Computed values

compound & system & theory & new Hf-O bond length in the product [angstrom] & new H-O bond length in the product [angstrom] \\
\hline
alpha-cristobalite SiO$_{2}$ (101) surface, single silanol coverage 4.9 /nm² & reaction O-Hf(MeCp)2(OMe)* + H2O → O-Hf(MeCp)2(OH)* + MeOH (co-reactant's ligand exchange; following O-H* + Hf(MeCp)2Me(OMe) → O-Hf(MeCp)2(OMe)* + CH4; the grafted Hf is bonded to one O of the surface), 1.63 nm² surface cell & r²SCAN+rVV10 & 2.06 & 0.98 \\